Simulation summary

[DFT (r2SCAN)] BaIn2Si2 (Cmcm): electric field gradient V_zz at Ba = -4.46 ×10²¹ V/m², barium electric field gradient (EFG) asymmetry parameter = 0.31, magnitude of the Ba quadrupole coupling constant = 25.5 MHz, frequency of the uppermost Ba NQR line = 12.9 MHz, electric field gradient V_zz at In = 5.28 ×10²¹ V/m², indium electric field gradient (EFG) asymmetry parameter = 0.09
[r2SCAN+rVV10] Co1 Cs2 Se4 V1 (Fddd, No. 70): electric field gradient V_zz at Cs = -1.83 ×10²¹ V/m², cesium electric field gradient (EFG) asymmetry parameter = 0.67, magnitude of the Cs quadrupole coupling constant = 0.151 MHz, frequency of the uppermost Cs NQR line = 0.031 MHz, electric field gradient V_zz at Co = 7.29 ×10²¹ V/m², cobalt electric field gradient (EFG) asymmetry parameter = 0.29
[DFT (r2SCAN)] Ba1 Mg3 Zn2 (P6/mmm, No. 191): electric field gradient V_zz at Zn = 3.78 ×10²¹ V/m², zinc electric field gradient (EFG) asymmetry parameter = 0.94, magnitude of the Zn quadrupole coupling constant = 11.2 MHz, frequency of the uppermost Zn NQR line = 2.98 MHz
[DFT (r2SCAN)] Al1 Am2 H7 (C2/c, No. 15): electric field gradient V_zz at Al = 0.91 ×10²¹ V/m², aluminum electric field gradient (EFG) asymmetry parameter = 0.58, magnitude of the Al quadrupole coupling constant = 3.22 MHz, frequency of the uppermost Al NQR line = 0.913 MHz
[r2SCAN+rVV10] C13H10BrClN2PdS (P-1): electric field gradient V_zz at S = -21.0 ×10²¹ V/m², sulfur electric field gradient (EFG) asymmetry parameter = 0.69, magnitude of the S quadrupole coupling constant = 35.3 MHz, frequency of the uppermost S NQR line = 19.0 MHz, electric field gradient V_zz at Br = 32.7 ×10²¹ V/m², bromine electric field gradient (EFG) asymmetry parameter = 0.35
[DFT (r2SCAN)] ScRu2Sn (P4/mmm): electric field gradient V_zz at Sc = -0.28 ×10²¹ V/m², scandium electric field gradient (EFG) asymmetry parameter = 0.00, magnitude of the Sc quadrupole coupling constant = 1.49 MHz, frequency of the uppermost Sc NQR line = 0.320 MHz, electric field gradient V_zz at Ru = -3.27 ×10²¹ V/m², ruthenium electric field gradient (EFG) asymmetry parameter = 0.76
[DFT (r2SCAN)] Ir2 Ni15 Sc2 (R-3m, No. 166): electric field gradient V_zz at Sc = -0.02 ×10²¹ V/m²
[r2SCAN+rVV10] Bi2 Cu2 In1 O4 S2 (I4/mmm, No. 139): electric field gradient V_zz at O = -3.77 ×10²¹ V/m², oxygen electric field gradient (EFG) asymmetry parameter = 0.70, magnitude of the O quadrupole coupling constant = 2.33 MHz, frequency of the uppermost O NQR line = 0.648 MHz, electric field gradient V_zz at S = -3.85 ×10²¹ V/m², sulfur electric field gradient (EFG) asymmetry parameter = 0.00
[r2SCAN+rVV10] C12H14Cl2N2Pd (P-1, No. 2): electric field gradient V_zz at N = -4.13 ×10²¹ V/m², nitrogen electric field gradient (EFG) asymmetry parameter = 0.14, magnitude of the N quadrupole coupling constant = 2.04 MHz, frequency of the uppermost N NQR line = 1.60 MHz, electric field gradient V_zz at Cl = 18.7 ×10²¹ V/m², chlorine electric field gradient (EFG) asymmetry parameter = 0.11
[DFT (r2SCAN)] Au1 La2 Pd1 (P21/m, No. 11): electric field gradient V_zz at Pd = 6.41 ×10²¹ V/m², palladium electric field gradient (EFG) asymmetry parameter = 0.40, magnitude of the Pd quadrupole coupling constant = 102 MHz, frequency of the uppermost Pd NQR line = 29.8 MHz
[DFT (r2SCAN)] Ag1 Ge2 La1 Mn1 (I-4m2, No. 119): electric field gradient V_zz at La = 3.02 ×10²¹ V/m², lanthanum electric field gradient (EFG) asymmetry parameter = 0.00, magnitude of the La quadrupole coupling constant = 15.1 MHz, frequency of the uppermost La NQR line = 3.23 MHz, electric field gradient V_zz at Mn = -2.08 ×10²¹ V/m², manganese electric field gradient (EFG) asymmetry parameter = 0.00
[r2SCAN+rVV10] As1 P1 S3 (Ima2, No. 46): electric field gradient V_zz at As = -17.5 ×10²¹ V/m², arsenic electric field gradient (EFG) asymmetry parameter = 0.41, magnitude of the As quadrupole coupling constant = 131 MHz, frequency of the uppermost As NQR line = 67.5 MHz, electric field gradient V_zz at P = -4.48 ×10²¹ V/m², phosphorus electric field gradient (EFG) asymmetry parameter = 0.48